DFT results

Calculations on SiC7 (space group P-43m, no. 215) (+2.4% biaxial strain in the (001) plane, other dimensions held) with DFT (PBEsol) yield a minimum optical phonon frequency ω_min at the Γ point (imaginary modes negative) of 514.1 1/cm.
Calculations on ordered Mg0.5Hg0.5S (space group R3m, no. 160) (-1.5% biaxial strain in the (0001) plane) with r2SCAN meta-GGA yield a minimum optical phonon frequency ω_min at the Γ point (imaginary modes negative) of 44.46 1/cm.
Calculations on HfSiO4 (space group F-43m, no. 216) with DFT (PBEsol) (remark: doubtful) yield a minimum optical phonon frequency ω_min at the Γ point (imaginary modes negative) of 54.31 1/cm.
With vdW-DF-C09, we obtain for HfPtS4 (space group P2/m, no. 10) (+1% biaxial strain in the (100) plane) a minimum optical phonon frequency ω_min at the Γ point (imaginary modes negative) of -80.24 1/cm.
With optB88-vdW, we obtain for CuAu-ordered AgInSe2 (space group P-4m2) a minimum optical phonon frequency ω_min at the Γ point (imaginary modes negative) of 25.78 1/cm.
With DFT (PBE), we obtain for BaAlGe (space group P-6m2, no. 187) a minimum optical phonon frequency ω_min at the Γ point (imaginary modes negative) of 48.24 1/cm.
With PET-MAD-S 1.6 (machine-learned potential), we obtain for In4SbAlN6 (space group P3m1, no. 156) a minimum optical phonon frequency ω_min at the Γ point (imaginary modes negative) of -38.57 1/cm.
Calculations on MgCdS2 (space group R3m) (-3% biaxial strain in the (10-10) plane) with DFT (PBEsol) yield a minimum optical phonon frequency ω_min at the Γ point (imaginary modes negative) of 50.14 1/cm, a direction-averaged optical dielectric constant of 5.120 and an orientationally averaged refractive index in the long-wavelength limit of 2.263.